DFT results

Zr(OH)3Cl···H2O precursor complex on the gas-phase protolysis pathway to Zr(OH)4 + HCl, singlet spin state by ωB97X-D3(BJ) → Zr-Cl bond length (bond that breaks during the reaction) 2.42 Å, Zr–Cl Mayer BO (bond cleaved in the reaction) 0.86, H-O bond length (bond that breaks during the reaction) 0.97 Å, H–O Mayer BO (bond cleaved in the reaction) 0.95, Zr–O distance (bond formed in the reaction) 2.43 Å, Zr-O Mayer bond order (bond formed by the reaction) 0.30